First-principles data

crystal; method; remark; result
Ni(001)/HfGeO₄(001) (scheelite structure) interface; r²SCAN+rVV10; this method failed a lab check: a work of adhesion's change between two substrates; "work of separation 1.56 J/m²; work of adhesion (at most twice the metal's surface energy) 1.56 J/m²; contact angle 118 degrees"
Nb(110)/CuAlO₂(01−12) (delafossite structure) interface; r²SCAN+rVV10; -; spacing 1.85 Å
YAg(110) deposited on c-BN(110); r²SCAN+rVV10; -; "shortest distance across 2.43 Å; interface dipole -1.61 eV"
hexagonal CdSe(11-20) deposited on tetragonal ZrO₂(001); r²SCAN+rVV10; -; "work of separation 0.48 J/m²; shortest distance across 2.31 Å; interface dipole -0.39 eV"